GGA-PBEsol predicts that the band of the bend of NH bonded to two Si (the lower in wavenumber of 2 such; one mode per cell) at the reacting site before the step N-H* + SiMe2(NMe2)2 → N-SiMe2(NMe2)* + HNMe2 on β-Si3N4(0001) functionalized with NH2 at 6.0/nm² and NH at 6.0/nm² (computational cell 1.5 nm² in area) (remark: not checked against measurements; less sure, as it couples to atoms that were held; rough, from few k-points) has an in-plane infrared intensity I_x + I_y per cell of 32 km/mol.
optB88-vdW//rev-vdW-DF2 predicts that the (0 0 1) surface of tetragonal CuAl2 (copper dialuminide) (I4/mcm) (outer planes as cut: Cu2/Al4/Cu2/Al4 at depths of 0.0/1.2/2.4/3.7 Å, axes: 6.0 × 6.0 × 4.9 Å) (remark: not checked against measurements) has a workfunction of 4.6 eV.
rev-vdW-DF2 gives an adlayer of PhEt on Ru(0001) (1.02 nm² cell, PhEt: ethylbenzene) (remark: a forced packing, past saturation) a work function for an areal density of 3.9 adsorbates per nm² of 3.10 eV and an average Bader charge per adsorbate at a coverage of 3.9 nm⁻² of -0.29 e.
LAK on r2SCAN geometries predicts that an O atom (neighbours Ga at 1.93 Å (which has 3 O), Zn at 1.99 Å (4 O), Zn at 2.00 Å (4 O), Zn at 2.08 Å (3 O); 2.46 Å from the defect) at an O vacancy holding one H (charge 0; as H on metal; the missing O was bonded to 1 Ga and 3 Zn; nearest metals Zn at 1.7 Å, Zn at 1.9 Å, Zn at 2.3 Å, Ga at 2.7 Å and Zn at 3.3 Å) in amorphous Ga-Zn oxide (Ga:Zn = 1:2) (remark: not checked against measurements; a learned potential made the glass; this form is never the stable one in HSE06) has a one-third of the trace of the ¹⁷O hyperfine tensor of -70.2 MHz, an oxygen-17 principal hyperfine parameter A of smallest magnitude of -59.2 MHz, a ¹⁷O hyperfine tensor eigenvalue of second-largest magnitude of -59.5 MHz and a ¹⁷O hyperfine principal value (largest in magnitude) of -91.9 MHz.
PBEsol ΔSCF on r2SCAN geometries gives a fluorine–oxygen defect pair (F_i–O_N) in wurtzite gallium nitride (P63mc) (charge 0, atom: Ga with 1 F at 1.89 Å and 3 N at 1.91 to 1.93 Å, 1.9 Å from the defect) (remark: such values missed their lab check, which had only other elements) a Ga 2p core-electron binding energy shift (ΔCEBE) relative to the pristine lattice of 0.48 eV.
r2SCAN+rVV10 gives AlEt3 adsorbed on 4H-SiC(0001), with one OH on each top Si atom (coverage 1.02 per nm², intact) (remark: not checked against measurements; an idealized termination; counts from the monomer, though the vapour can be largely dimers) an adsorbate binding energy E_b (more negative = stronger binding) of -0.95 eV.
r2SCAN+rVV10 gives the reaction HfCl4 → HfCl3* + Cl* at a full inhibitor layer of ethanol (bound by EtOH → C2H5O* + ½ H2; 6.7 per nm²) on bare tungsten(110) (1.48 nm² of surface per supercell) (remark: includes a rearrangement of the surface; the inhibitors move aside, over an unknown barrier) a Hf–Cl distance of the forming or breaking bond in the activated complex of 3.23 Å and a Cl–W distance of the forming or breaking bond in the activated complex of 2.80 Å.
r2SCAN with semicore states predicts that an O atom (bonded to 2 In and 2 Zn at 1.95 to 2.14 Å) in non-crystalline In–Ga–Zn oxide with [In]:[Ga]:[Zn] = 1:1:2 (defect-free, melt-quenched sample 1) (remark: such values missed their lab check; a learned potential made the glass) has a ¹⁷O quadrupole coupling constant (C_Q) of -1.89 MHz.
r²SCAN predicts that an O atom (bonded to 2 In and 2 Ga at 1.86 to 2.29 Å) in non-crystalline In–Ga–Zn oxide with [In]:[Ga]:[Zn] = 4:1:1 (defect-free, melt-quenched sample 1) (remark: such values missed their lab check; a learned potential made the glass) has a ¹⁷O quadrupole coupling constant (C_Q) of -2.44 MHz and a η_Q of 0.25.
ωB97M-V//ωB97X-D3(BJ) gives gaseous AlH3(NCMe) (name: (acetonitrile)trihydridoaluminium) (remark: not checked against measurements) a vertical IP of 9.65 eV, an AIE of 8.49 eV, an adiabatic electron affinity (AEA) of 0.49 eV and an anion vertical electron detachment energy (VEDE) of 2.02 eV.
HSE06 on r2SCAN geometries predicts that an O atom (neighbours Ga at 1.80 Å (which has 3 O), Zn at 2.10 Å (4 O), In at 2.32 Å (6 O), In at 2.34 Å (6 O); 2.58 Å from the defect) at an O vacancy (charge +1; the missing O was bonded to 1 In, 1 Ga and 2 Zn; nearest metals Ga at 1.7 Å, Zn at 1.8 Å, Zn at 2.0 Å, In at 2.6 Å and Zn at 3.3 Å) in non-crystalline In–Ga–Zn oxide with [In]:[Ga]:[Zn] = 5:1:6 (remark: not checked against measurements; a learned potential made the glass; this form is never the stable one in HSE06) has a one-third of the trace of the ¹⁷O hyperfine tensor of -27.3 MHz, an oxygen-17 principal hyperfine parameter A of smallest magnitude of -17.0 MHz, a ¹⁷O hyperfine tensor eigenvalue of second-largest magnitude of -17.1 MHz and a ¹⁷O hyperfine principal value (largest in magnitude) of -47.9 MHz.
r2SCAN+rVV10 predicts that polar orthorhombic (Pca21) HfO2 with Si on 3.12% of the cation sites (stress-free cell, one SQS of composition Hf31SiO64, uniform +P to -P reversal, polar ↔ spacer layers) has a mean anion displacement relative to the cations of 0.521 Å and a Z* of an anion averaged over its travel of -1.93 e.
scalar-relativistic r2SCAN predicts that an isolated pair of neutral Rh and Hg atoms (lowest electronic state found, spin-unrestricted) has a net number of unpaired electrons at 2 Å of 1, a net number of unpaired electrons at 2.2 Å of 1 and a net number of unpaired electrons at 2.6 Å of 3.
optB88-vdW//rev-vdW-DF2 predicts that TiI2* → TiI* + I* on N/Ti-terminated TiN(100) (remark: the same calculation in rev-vdW-DF2 missed its lab check; the saddle has no imaginary mode on a rigid slab) has an activation barrier relative to the adsorbed reactant of 1.28 eV.
HSE06 ΔSCF on r2SCAN+rVV10 geometries predicts that a C atom (in a molecule with no bond to the surface; bonded to 2 H, O and C) of intact adsorbed EtOH on SiO2 (amorphous, 4.1 surface OH per nm²) (surface coverage 0.69 nm⁻²) (remark: not checked against measurements; one small patch, and a learned potential made the glass; the surface is metastable, as it has a lower form) has a core-level C 1s binding-energy shift (relative to C bonded to 2 H, O and C in gaseous EtOH) of -0.20 eV.
ωB97M-V//ωB97X-D3(BJ) gives the gas-phase ion-pair formation e⁻ + CrCp → Cr⁺ + Cp⁻ + e⁻ (remark: not checked against measurements) a thermochemical threshold at 0 K of 7.49 eV.
HSE06 on r2SCAN+rVV10 geometries predicts that rock salt-type ZnO:Cd (8.33% of cations) (fully relaxed, single Zn44Cd4O48 SQS) (remark: not checked against measurements) has a VBO vs. wurtzite phase, anion-site alignment of 0.12 eV and a CBO with respect to the wurtzite phase (anion-aligned, positive if higher than in wurtzite) of 0.18 eV.
HSE06 on r2SCAN geometries predicts that an In atom (bonded to 5 O and 1 H; to 6 O without the defect; 1.95 Å from the defect) at an O vacancy holding one H (charge +1; as H on metal; the missing O was bonded to 2 In and 2 Zn; nearest metals Zn at 1.9 Å, In at 2.1 Å, In at 2.9 Å, Zn at 3.1 Å and Ga at 3.1 Å) in amorphous In-Ga-Zn oxide (In:Ga:Zn = 3:1:2) (remark: such values missed their lab check, which had only other elements; a learned potential made the glass) has a C_Q(¹¹⁵In) of -180 MHz.
HSE06-D3(BJ)//r2SCAN+rVV10 predicts that the reaction Ti* + MoF6(g) → [1 Mo in Ti's place, with 2 F adsorbed]* + TiF4(g) at a top Ti atom (originally bonded to 5 O) on pristine rutile TiO2(110) (periodic surface cell, 1.15 nm² in area) (remark: not checked against measurements; sensitive to the slab's thickness) has an energy of reaction for the conversion of -2.48 eV.
LDA gives polar orthorhombic (Pca21) Hf0.5Zr0.5O2 with Gd on 6.25% of the cation sites and compensating vacancies on 1.56% of the O sites (stress-free, one quasi-random Hf15Zr15Gd2O63 cell) a mean strain-clamped static permittivity, electronic plus ionic of 23.0, a static dielectric constant along the long a axis at fixed strain of 20.1, a strain-clamped static dielectric constant ε_bb of 24.6 and a clamped static relative permittivity along the polar axis c of 24.4.
r²SCAN gives the interstitial-interstitial B–H complex in cubic Cu (copper) (Fm-3m) (pair at 2.73 Å in a cell of 108 lattice sites, bridged by 2 host atoms, 6 Cu in the first shell of B, 6 in that of H) a change in relaxation volume upon pair formation of 0.3 Å3, a maximum displacement d_max of the host atoms of 0.19 Å, a Bader charge on B of -0.26 e, a minimum B-Cu distance of 1.93 Å, a Bader charge on H of -0.28 e and a minimum H-Cu distance of 1.77 Å.
ωB97X-D3(BJ) gives gaseous BCl2(OiPr)⁺ (doublet, cation of: dichloro(isopropoxy)borane) a smallest boron–chlorine internuclear separation (central atom to ligand) of 1.703 Å, a longest B–Cl distance from the central atom to a ligand of 1.725 Å, a distance between B and O of 1.432 Å, a θ_Cl-B-Cl of 125 deg, a Cl-B-O bond angle (min.) of 115 deg and a θ_max(Cl–B–O) of 120 deg.
rev-vdW-DF2//r2SCAN+rVV10 gives the reaction Cr(acac)* + Hacac(g) → Cr(acac)2* + H* (on O) at a top Cr atom (originally bonded to 5 O) on bare Cr2O3(01-12) (1.32 nm² cell) (remark: not checked against measurements; a state may be metastable; crowded by its periodic images) a reaction energy of ligand uptake of -1.44 eV.
ωB97M-V//ωB97X-D3(BJ) predicts that the gas-phase electron-impact dissociative ionization Rh(OAc)3 + e⁻ → OAc⁺ (rearranged) + Rh(OAc)2 + 2e⁻ (remark: not checked against measurements) has a thermochemical threshold at 0 K of 10.61 eV.
RPBE + Boltzmann transport with electron-phonon scattering gives D022 vanadium trialuminide (remark: the same calculation in r2SCAN missed its lab check; may not be converged) a ρ_ph along the a axis at 295 K of 42.7 μΩ·cm, a phonon-limited electrical resistivity along c at 295 K of 28.1 μΩ·cm, a phonon-limited electrical resistivity at 295 K from the direction-averaged conductivity of 36.4 μΩ·cm and an electron mean free path at 295 K, ρλ/ρ_ph of 21.1 nm.
HSE gives a native oxygen interstitial (O_i) in o-hafnium oxide (Pca21) (ground-state configuration in each charge state) (remark: not checked against measurements) a relaxation volume in charge state 0 of 6.7 Å3, a formation energy sensitivity to equibiaxial tensile strain in the (001) plane for the defect with charge 0, ∂E_form/∂ε of -46 meV/% and a ∂E_form/∂ε for [100] uniaxial loading with free lateral relaxation, tensile strain positive, charge 0 of -21 meV/%.
LAK on r2SCAN geometries predicts that an O atom (bonded to 1 In and 2 Ga at 1.83 to 2.17 Å) in indium gallium oxide (amorphous, 1 In per 2 Ga) (defect-free, melt-quenched sample 2) (remark: such values missed their lab check; a learned potential made the glass) has a ¹⁷O quadrupole coupling constant (C_Q) of 4.57 MHz.
a mean-field microkinetic model on optB88-vdW//rev-vdW-DF2 (worse than guessing on published processes) predicts that thermal ALD of NiSi on Ni/Si-terminated NiSi(111) from Ni(CH2CHCH2)2, then SiHCl3, then H2 (doses: 10 Pa for 2 s then 100 Pa for 10 s then 100 Pa for 10 s, with 5 s purges) (remark: this model missed its lab check; growth from the precursor alone may be false; the model has no sink for the precursor's carbon, so any that stays limits growth; self-limited growth, off the film's composition, with solid C favoured; not yet steady) has a net growth per cycle (GPC) of Ni at 200 °C of 0.16 atoms/nm² and a net growth per cycle (GPC) of Si at 200 °C of 0.078 atoms/nm².
r²SCAN gives an O atom (bonded to 2 Ga and 1 Zn; 2.56 Å from the defect) at interstitial H (charge -1; as H on metal; nearest metals Ga at 1.5 Å, Ga at 2.8 Å, Zn at 3.0 Å, Ga at 3.1 Å and Zn at 3.7 Å) in low-density non-crystalline InGaZnO4 (mass density 5.24 g/cm³) (remark: not checked against measurements; a learned potential made the glass; usually not the lowest form at this charge; without the cell's charged background, about 0.2 eV higher per unit of positive charge; with the core hole its sign may differ) a ΔE_B(O 1s, initial state) with respect to the pristine-film O average of -0.24 eV and an O 1s BE shift (initial state only, same atom, defective minus pristine) of -0.28 eV.
LC-ωPBE-D3(BJ)/SMD//B3LYP-D4 predicts that the aqueous cleavage of the Si-O bond of SiF2-O in the ring SiF2O(SiH2O)3 (a cluster model of SiO2) by OH⁻ (3 extra explicit H2O, [etchant] = 1 M, associative pathway) (remark: this method missed its lab check; the change with temperature is unreliable) has a decadic logarithm of the Eyring–Polanyi rate per bond in s⁻¹ at 80 °C with etchant at 1 mol dm⁻³ of 2.8.
ωB97M-V//ωB97X-D3(BJ) predicts that the gas-phase dissociative electron attachment e⁻ + Ir(NMe2)3 → Ir(NMe2)2 + NMe2⁻ (remark: not checked against measurements) has a thermochemical threshold at 0 K of 2.43 eV.
r2SCAN on HSE06 geometries gives an oxygen–hydrogen defect pair (O_i–H_i) in alpha-alumina (R-3c) (charge 0, spin 1/2, about C1 symmetry, nucleus: O with 1 H at 1.00 Å and 2 Al at 1.82 to 1.95 Å, part of the defect, 1.86 Å from the atom with the most spin) (remark: this charge is never the stable one) an eQV_zz/h at the ¹⁷O nucleus of -3.19 MHz and a Voronoi spin population of the atom of 0.342 electrons.